r2SCAN on HSE06 geometries run on wurtzite ZnO, silver–sodium complex (Ag_Zn–Na_Zn), charge -1, spin 1/2, about Cs symmetry, nucleus: Ag with 4 O at 2.02 to 2.26 Å, part of the defect and with the most spin (remark: transition-metal guests' couplings missed their lab check; sensitive to the k-mesh; rough, as it's sensitive to the k-mesh; the orbital term is left out, and may be large) finished: isotropic ¹⁰⁷Ag hyperfine coupling a = 7.60 MHz, axial ¹⁰⁷Ag hyperfine coupling b (A∥ = a + 2b) = -23.6 MHz